DFT results

Q: What does PBEsol give for a Mg_Pd center in PdAl (space group P2_13) (substituted fraction x = 1/16) (remark: doubtful)?
A: The substitution energy E_sub is 1.6 eV.

Task: estimate the r2SCAN result for Lu substituting for Ta in TaB2 (space group P-3m1) (1 in 18) (remark: doubtful).
Answer: substitution energy E_sub -1.2 eV

Q: What does HSE06 give for Rb substituting for Cs (site 2 of 2) in Cs3As2Cl9 (space group P-3m1) (1 in 6)?
A: The substitution energy E_sub is 0.2 eV.

Q: What does HSE06 give for a Hf_Ca center (site 2 of 3) in Ca5AuSi2 (space group Fmmm) (substituted fraction x = 1/20)?
A: The substitution energy E_sub is 0.8 eV.

Q: What does PET-OMAD-S (machine-learned potential) give for a Br_Se center (site 1 of 4) in KSb2Se4 (space group P-1) (substituted fraction x = 1/16)?
A: The substitution energy E_sub is -0.4 eV.

Task: estimate the optB86b-vdW result for an Ir_Sb center (next to 6 Se) in Sb2Se2Te (space group R3m) (substituted fraction x = 1/14) (remark: doubtful: it includes the strain energy of another functional's geometry).
Answer: substitution energy E_sub 0.8 eV

Q: What does PBEsol give for Li substituting for Cu (site 2 of 4) in PdCu4 (space group P42/m) (1 in 32)?
A: The substitution energy E_sub is -0.4 eV.

Task: estimate the r2SCAN result for a N_O center (site 1 of 4) in alpha-Cu2As2O7 (substituted fraction x = 1/28) (remark: not the ground state).
Answer: substitution energy E_sub 4.3 eV

Q: What does optB88-vdW give for an Au_Y center in rock-salt YN (space group Fm-3m) (substituted fraction x = 1/16)?
A: The substitution energy E_sub is 6.9 eV.

Task: estimate the HSE06 result for a Cd_Lu center in Lu2Si2O7 (space group C2/m) (substituted fraction x = 1/6) (remark: doubtful: it includes the strain energy of another functional's geometry).
Answer: substitution energy E_sub 9.4 eV

Task: estimate the r2SCAN+D3(BJ) result for a Sr_Ca center in Ca2Bi2Se5 (space group P-3m1) (substituted fraction x = 1/8).
Answer: substitution energy E_sub 0.0 eV

Task: estimate the PET-OMat-S+D3(BJ) (machine-learned potential) result for a Ge_N center in AgNCO (space group P2_1/m) (substituted fraction x = 1/8).
Answer: substitution energy E_sub 2.4 eV

Task: estimate the r2SCAN+SOC result for Nb-site vanadium in Nb4O5 (space group P4_2/nmc) (substituted fraction x = 1/16) (remark: doubtful: it includes the strain energy of another functional's geometry).
Answer: substitution energy E_sub 0.6 eV

Task: estimate the PBEsol result for Re substituting for Si in TaSi2 (space group P3112) (1 in 18).
Answer: substitution energy E_sub 2.5 eV

Task: estimate the r2SCAN+SOC result for a Cd_Al center in L21 NbRu2Al (substituted fraction x = 1/8).
Answer: substitution energy E_sub 2.6 eV

Q: What does r2SCAN give for a P_Si center (site 5 of 5) in Ti3Si5C8 (space group Cm) (substituted fraction x = 1/10)?
A: The substitution energy E_sub is 1.0 eV.

Q: What does PBEsol+D3 give for a Bi_Sn center in stannite Cu2HgSnTe4 (substituted fraction x = 1/4) (remark: doubtful: it includes the strain energy of another functional's geometry)?
A: The substitution energy E_sub is 0.8 eV.

Task: estimate the HSE06 result for Zr substituting for Nb (next to 8 Nb) in Nb9Mo7 (space group Pm-3m) (1 in 18).
Answer: substitution energy E_sub 0.7 eV

Q: What does BEEF-vdW give for Y substituting for Sr in SrLa2Ag (space group P4mm) (1 in 8) (remark: doubtful: it includes the strain energy of another functional's geometry)?
A: The substitution energy E_sub is 0.2 eV.

Task: estimate the BEEF-vdW result for a Zn_Cu center in V3Cu2 (space group I4/mmm) (substituted fraction x = 1/10).
Answer: substitution energy E_sub -0.1 eV

Q: What does rev-vdW-DF2 give for an In_Zn center in Cu2ZnSnS4 (space group Pmn2_1) (substituted fraction x = 1/4) (remark: doubtful: it includes the strain energy of another functional's geometry)?
A: The substitution energy E_sub is 1.0 eV.

Task: estimate the HSE06 result for Ge substituting for In (4-fold site) in MgLa2Zn4In3 (space group C222) (1 in 9).
Answer: substitution energy E_sub 0.1 eV

Q: What does PBEsol give for a Cd_La center in La2CuO4 (space group Cmce) (substituted fraction x = 1/8)?
A: The substitution energy E_sub is 6.4 eV.

Q: What does PBEsol give for Cd substituting for Pd (site 1 of 2) in MgPd2Cu (space group I4/mmm) (1 in 16)?
A: The substitution energy E_sub is 0.7 eV.